orthorhombic intermetallic Ni₇Li₃Cu₂ (space group Pmm2) by GGA-PBEsol => volume 10.8 Å³/atom
hexagonal magnesium platinum aluminum germanide Mg₃PtAl₃Ge₂ (space group P-62m) by r²SCAN => volume 17.5 Å³/atom
tetragonal strontium ruthenium germanide SrRu₂Ge₂ (space group I4/mmm) by HSE => volume 19.2 Å³/atom
rhombohedral LaZnAsN (space group R3m) by r²SCAN => volume 20.8 Å³/atom
cubic copper zinc oxide Cu₂ZnO₄ (space group Fd-3m) by SevenNet-l3i5 (machine-learned potential) => volume 10.6 Å³/atom
monoclinic intermetallic Ni₄Au₂CuAg₂ (space group C2/m) by EAM (force field) => volume 14.0 Å³/atom
Co8ZnCdSi6 (space group R3) by GGA-PBEsol => volume 11.3 Å³/atom
orthorhombic intermetallic La₃Zn₂Ga (space group Cmmm) by r²SCAN => volume 26.7 Å³/atom
triclinic Mg₃ZnCd₆S₂Te₈ (space group P1) by r²SCAN => volume 31.7 Å³/atom
monoclinic intermetallic Ta₂NbCo₂Mo₄ (space group C2/m) by GGA-PBEsol => volume 15.0 Å³/atom
NbVW2Ti4C8 (space group C2/m) by r²SCAN => volume 10.2 Å³/atom
La2AsTe (space group R-3m) by GGA-PBEsol => volume 30.5 Å³/atom
monoclinic yttrium scandium aluminum nitride YScAlN₃ (space group Cm) by MACE-MPA-0 (machine-learned potential) => volume 12.0 Å³/atom
orthorhombic CaIrInGa₂Al (space group Pmma) by r²SCAN+SOC => volume 19.4 Å³/atom
tetragonal intermetallic MoCu₄ (space group I4/mmm) by PET-OMat-S (machine-learned potential) => volume 12.6 Å³/atom
orthorhombic cesium rubidium thallium chloride Cs₃RbTl₂Cl₁₀ (space group Pmm2) by r²SCAN => volume 36.3 Å³/atom